First-principles data

1. Li3ScAs2 (P-3m1), on the lattice of Li3GdAs2: GGA-PBEsol avg. NN distance rNN 2.611 Å, average distance from the Sc site to its 6 nearest neighbors 2.893 Å
2. TiO2-II, +2.4% uniaxial strain along [010], other dimensions held: r²SCAN avg. NN distance rNN 1.872 Å, minimum first-shell distance around Ti 1.872 Å, longest Ti–X distance (X = first-shell neighbor) 2.141 Å
3. Mg2KGaS4 (I-42m), on the lattice of Mg2AgGaS4: r²SCAN avg. NN distance rNN 2.344 Å, average distance from the K site to its 4 nearest neighbors 2.792 Å
4. B1 BaTe, +3% biaxial strain in the (110) plane, other dimensions held: GGA-PBEsol avg. NN distance rNN 3.527 Å, minimum first-shell distance around Ba 3.527 Å, longest Ba–X distance (X = first-shell neighbor) 3.579 Å
5. RuNiAgAl2 intermetallic (I4mm, No. 107), +2.25% biaxial strain in the (001) plane, other dimensions held: r²SCAN avg. NN distance rNN 2.577 Å, minimum first-shell distance around Ru 2.541 Å, longest Ru–X distance (X = first-shell neighbor) 3.120 Å
6. hcp Al (P63/mmc), +2.4% shear strain between [1-100] and [0001]: r²SCAN avg. NN distance rNN 2.804 Å, minimum first-shell distance around Al 2.804 Å, longest Al–X distance (X = first-shell neighbor) 2.868 Å
7. In2Al4P3As3 (P3m1, No. 156), +2% biaxial strain in the (0001) plane, other dimensions held: HSE06 avg. NN distance rNN 2.457 Å, minimum first-shell distance around Al 2.373 Å, longest Al–X distance (X = first-shell neighbor) 2.509 Å
8. α-O, at 6 GPa: HSE06+D3 (remark: doubtful: two programs disagree under rVV10) avg. NN distance rNN 1.206 Å